Formula	Space group	Method	Result	experiment
PbNiCo₃O₈	C2/m, #12	DFT-HSE06	calculated bandgap 1.26 eV	-
C₁₆H₁₄N₄O₄	P-1, #2	DFT-HSE06	calculated smallest direct band-gap energy Eg,dir 2.13 eV; bandgap calculated with spin–orbit coupling (SOC) 2.09 eV	-
LaRuAsF	P4/nmm, #129	DFT-r2SCAN	interband part of Im ε(ω) at a photon energy of 0.5 eV 0.80; interband part of Im ε(ω) at a photon energy of 0.75 eV 5.5; interband part of Im ε(ω) at a photon energy of 1 eV 6.2; interband part of Im ε(ω) at a photon energy of 1.25 eV 7.2; interband part of Im ε(ω) at a photon energy of 1.5 eV 11; interband part of Im ε(ω) at a photon energy of 2 eV 18	-
Al2SnO4	Ama2	GW (G0W0 from r2SCAN)	calculated bandgap 5.91 eV	-
InSn₃Se₆	P2₁/m, #11	r2SCAN+rVV10	average atomic basin volume of indium from Bader analysis 18.8 Å^3; average atomic basin volume of tin from Bader analysis 22.0 Å^3; average atomic basin volume of selenium from Bader analysis 30.8 Å^3	-
AsTe₂	Pnma, #62	r2SCAN+rVV10	⟨q_Bader⟩(As) 0.09 e; ⟨q_Bader⟩(Te) -0.05 e	-
Eu₂MgNbO₆	P2₁/c, #14	DFT-r2SCAN	saturation magnetisation μ_0M_s 1.23 T; Fermi-level spin polarization 100 %	-
MgNiIrSn	F-43m	DFT-r2SCAN	electron occupation of the 3d subshell per nickel atom 9.1; EF-referenced center of mass of the occupied Ni 3d partial DOS -1.84 eV; electron occupation of the 5d subshell per iridium atom 8.5; EF-referenced center of mass of the occupied Ir 5d partial DOS -2.97 eV; electron occupation of the 5s subshell per tin atom 1.4; EF-referenced center of mass of the occupied Sn 5s partial DOS -8.98 eV	-
LaBS3	Pna21	DFT-r2SCAN	calculated rate of change of the minimum vertical gap with the natural logarithm of volume 0.46 eV; B 54.1 GPa	-
Mg₁₂Ag₆Al	R-3, #148	DFT-r2SCAN	EFG tensor eigenvalue Vzz for Al 0.62 ×10²¹ V/m²; EFG asymmetry (Al) 0.00; absolute value of eQV_zz/h at the aluminum nucleus 2.20 MHz; highest zero-field quadrupole resonance frequency of the Al nuclei 0.660 MHz	-
Hf₆MnSn₂	P-62m, #189	DFT-r2SCAN	maximum ρλ over the transport axes 48.5 ×10⁻¹⁶ Ω m²; degree of spin polarization of the current 18 %	-
NbAl	Cmmm	DFT-r2SCAN	⟨q_Bader⟩(Nb) 0.06 e; ⟨q_Bader⟩(Al) -0.06 e	-
red copper oxide (Cu₂O)	Pn-3m, #224	DFT-r2SCAN	K0 127 GPa	bulk modulus = 105 GPa
Cr₂Ni₉Pd	P4/mmm, #123	DFT-r2SCAN	EFG tensor eigenvalue Vzz for Cr 0.15 ×10²¹ V/m²; EFG asymmetry (Cr) 0.00; absolute value of eQV_zz/h at the chromium nucleus 0.531 MHz; highest zero-field quadrupole resonance frequency of the Cr nuclei 0.266 MHz; EFG tensor eigenvalue Vzz for Pd -0.51 ×10²¹ V/m²; EFG asymmetry (Pd) 0.00	-
Au₂SbTe	R3m, #160	DFT-r2SCAN	⟨q_Bader⟩(Au) -0.30 e; ⟨q_Bader⟩(Sb) 0.58 e; ⟨q_Bader⟩(Te) 0.01 e	-
RbTl(SH)₂	I4/m, #87	DFT-r2SCAN	energy above the ground-state hull 4 meV per atom; cohesive energy Ec 2.84 eV per atom; mass per unit volume 4.42 g/cc; formation enthalpy with spin-orbit coupling -0.580 eV per atom	-
Nb₂Mn₃Fe	C2, #5	DFT-r2SCAN	electron occupation of the 4d subshell per niobium atom 4.4; EF-referenced center of mass of the occupied Nb 4d partial DOS -2.09 eV; electron occupation of the 3d subshell per manganese atom 5.7; EF-referenced center of mass of the occupied Mn 3d partial DOS -2.69 eV; electron occupation of the 3d subshell per iron atom 6.7; EF-referenced center of mass of the occupied Fe 3d partial DOS -2.57 eV	-
C22H16F6N4O8S2U	P-1	r2SCAN+rVV10 shifted to the HSE06 gap	n∞ 1.75; high-frequency dielectric constant 3.08; index of refraction n for 589 nm light 1.80; birefringence in the long-wavelength limit 0.334; optical anisotropy Δn (589 nm) 0.390; Abbe number 21	-
K₂BaPuO₄	P2/m, #10	DFT-r2SCAN	volume per atom 18.6 Å³ per atom	-
InGa2N3	Cc	DFT-r2SCAN	band gap pressure coefficient 28.5 meV/GPa; calculated bandgap volume deformation potential αV -4.98 eV; calculated rate of change of the minimum vertical gap with the natural logarithm of volume -4.98 eV; B 175 GPa	-
SrPdIn₂Si	I4mm, #107	DFT-r2SCAN	Sr 4d partial density of states at the Fermi level per eV per Sr atom 0.29; Pd 4d partial density of states at the Fermi level per eV per Pd atom 0.20; In 5s partial density of states at the Fermi level per eV per In atom 0.098; In 5p partial density of states at the Fermi level per eV per In atom 0.27; Si 3p partial density of states at the Fermi level per eV per Si atom 0.43	-
Ag5Al3	P1	DFT-r2SCAN	Ag 4d partial density of states at the Fermi level per eV per Ag atom 0.041; Al 3p partial density of states at the Fermi level per eV per Al atom 0.30	-
Ba₂ZnRhO₆	Fm-3m, #225	DFT-HSE06	calculated bandgap 1.19 eV	-
La₂Co₃Ge	R-3m, #166	DFT-r2SCAN	smallest cobalt–cobalt separation d_min 2.62 Å; Co–Ge nearest-neighbor distance 2.79 Å; La–Co nearest-neighbor distance 3.08 Å	-
BaSc4In5	P4/mmm	DFT-r2SCAN	Re εr at 633 nm wavelength -2.3; ε″(633 nm) 19	-
KTb(SeO4)2	P-3	DFT-r2SCAN	in-plane electron effective mass m*ab 0.58 m_0; electron effective mass along the c axis 0.68 m_0	-
Fe₅Rh₄Pt	P4/mmm, #123	DFT-r2SCAN	volume per atom 13.5 Å³ per atom	-
Y₂AgGa	Amm2, #38	DFT-r2SCAN	interband part of Im ε(ω) at a photon energy of 3 eV 6.4; interband part of Im ε(ω) at a photon energy of 5 eV 7.8	-
PmTbIn₂Te₄	P2/m, #10	r2SCAN+rVV10	N(EF) 0.026 per eV per atom	-
LiBaBiCl6	P312	DFT-r2SCAN	r2SCAN gap without SOC 4.38 eV	-
CoScO3	Pnma	DFT-HSE06	calculated smallest direct band-gap energy Eg,dir 3.40 eV; bandgap calculated with spin–orbit coupling (SOC) 3.36 eV	-
LiYbBi	Pnma	r2SCAN+rVV10	Li–Bi nearest-neighbor distance 2.80 Å; Yb–Bi nearest-neighbor distance 3.20 Å	-